Simulation summary

formula & space group & system & theory & result \\
\hline
SnZnLi$_{2}$S$_{4}$ & I$\bar{4}$2m, #121 & - & DFT-r2SCAN & atomic volume 21.1 Å³/atom \\
InBP$_{2}$ & R3m, #160 & -2.4% biaxial strain in the (0001) plane & PET-MAD-S 1.6 (machine-learned potential) & atomic volume 17.5 Å³/atom \\
AuV$_{6}$Si & Pm$\bar{3}$, #200 & - & DFT-PBE & atomic volume 13.8 Å³/atom \\
AgNa$_{4}$KSb$_{2}$ & R$\bar{3}$m, #166 & - & SevenNet-0+D3(BJ) (machine-learned potential) & atomic volume 27.5 Å³/atom \\
Al$_{2}$Co & P$\bar{3}$m1, #164 & spins alternating (10-11) planes & DFT (LDA) & net magnetization 0.00 μB/atom \\
NbS & P-6m2 & - & DFT-PBEsol & Debye temperature (elastic) 533.0 K \\
BiTh$_{2}$O$_{2}$I & P4mm, #99 & - & DFT (LDA) & atomic volume 21.6 Å³/atom \\
Sn$_{2}$Si$_{3}$C$_{4}$Ge & R3m, #160 & at 3 GPa & revTPSS & N(E) within ~0.2 eV of E$_{F}$ 0.190 states/eV per atom \\